We ran DFT (PBE) on zirconium monosilicide [F-43m] (pressurized to 12 GPa) and found that its DOS within ~0.2 eV of EF is 0.657 states/eV per atom.

When Fe4O3S3 [R32] (at 5 GPa) is calculated with DFT (PBEsol) (remark: not the ground state), the DOS within ~0.2 eV of EF is 0.679 states/eV per atom, the spin polarisation in the vicinity of the Fermi level is -87.95 % and the maximum local spin moment is 1.229 μ_B.

When Cd2Se2SnTe [P3m1] is calculated with r2SCAN meta-GGA, the DOS within ~0.2 eV of EF is 0.102 states/eV per atom.

When monoclinic CoGe [C2/m] (+3% biaxial strain in the (001) plane) is calculated with DFT (PBE), the DOS within ~0.2 eV of EF is 0.684 states/eV per atom, the strain energy is 20.38 meV per atom and the avg. in-plane stress (+ = tension) is 7.796 GPa.

When MoN2V [P4/mmm] is calculated with RPBE, the DOS within ~0.2 eV of EF is 0.764 states/eV per atom, the mean Fermi velocity ⟨vF⟩ is 3.786 10⁵ m/s, the spin polarisation in the vicinity of the Fermi level is 14.01 % and the maximum local spin moment is 1.134 μ_B.

When Li2Zn [P6/mmm] is calculated with DFT (PBE), the DOS within ~0.2 eV of EF is 0.447 states/eV per atom.

We ran DFT (PBE) on FeCo3 [Pmm2] and found that its DOS within ~0.2 eV of EF is 1.107 states/eV per atom, its mean Fermi velocity ⟨vF⟩ is 2.208 10⁵ m/s, its spin polarisation in the vicinity of the Fermi level is -72.43 % and its maximum local spin moment is 2.546 μ_B.

We ran revPBE+D3(BJ) on SrAuSi3 [I4mm] (+2.25% biaxial strain in the (001) plane) and found that its DOS within ~0.2 eV of EF is 0.292 states/eV per atom and its avg. in-plane stress (+ = tension) is 2.866 GPa.